Computed values

Compound	Space group	Theory	Result
V2ZrLi3Se6	No. 12	r2SCAN meta-GGA	effective mass of holes at 10° to the a-axis 1.4 mₑ; hole effective mass along the b axis 3.0 mₑ; effective mass of holes at 10° to the ab-plane normal 4.5 mₑ
C16H13F6N5O	P1	r2SCAN+rVV10	effective mass of holes at 11° to the a-axis 1.3 mₑ; effective hole mass along a direction 13 degrees from the crystallographic b axis 5.1 mₑ
PuTl2NaF6	No. 12	r2SCAN meta-GGA	effective mass of holes at 22° to the ab-plane normal 18 mₑ; m*_h (∥ [10−1]) 24 mₑ; hole effective mass along the b axis 29 mₑ
K5TcO4F2	Amm2	r2SCAN meta-GGA	hole effective mass along the b axis 17 mₑ; hole effective mass along the a axis 30 mₑ; hole mass parallel to the c-axis 39 mₑ
Ta2SrRb2O7	No. 139	r2SCAN meta-GGA	in-plane (ab) hole effective mass 2.5 mₑ
MoO2ICl	No. 9	r2SCAN+rVV10	hole effective mass at 5 degrees from the direction perpendicular to the bc plane 1.5 mₑ; m* of holes at 5° from the c-axis 1.6 mₑ; hole effective mass along the b axis 6.0 mₑ
OsSr2O6	No. 14	r2SCAN meta-GGA	hole effective mass along the b axis 7.9 mₑ; m* of holes at 4° from the c-axis 11 mₑ
PuAc2Tl3Se6	No. 12	r2SCAN+rVV10	effective mass of holes in a direction inclined at 3° to [10−1] 6.2 mₑ; m*_h (∥ [101]) 20 mₑ; hole effective mass along the b axis 49 mₑ
PuCd3O6	No. 148	r2SCAN meta-GGA	in-plane (ab) hole effective mass 10 mₑ; hole mass parallel to the c-axis 8.6 mₑ
RhKF6	No. 148	r2SCAN meta-GGA	hole mass parallel to the c-axis 31 mₑ
Ca4Mg3FeSi8O24	P1	r2SCAN+U	hole effective mass along the a axis 48 mₑ
LiK2Te2	No. 12	r2SCAN+rVV10	hole effective mass along the b axis 0.53 mₑ; effective mass of holes in a direction inclined at 6° to [10−1] 4.6 mₑ; effective mass of holes in a direction inclined at 11° to [101] 7.1 mₑ